LAK run on cubic TiRu in Pm-3m, #221, on the lattice of VRu finished: density of states within about 0.2 eV of the Fermi level = 0.217 states/eV per atom, mean Fermi velocity = 7.400 10⁵ m/s